DFT results

Calculations on N on B's site in BN in F-43m (charge -1, spin 1/2, about Cs symmetry, nucleus: B with 4 N at 1.55 to 1.61 Å, 3.11 Å from the atom with the most spin, mean of 2 alike) with r²SCAN on HSE06 geometries yield an e²qQ/h for ¹¹B of 0.53 MHz and an atomic spin population (Voronoi partitioning) of 0.004 electrons.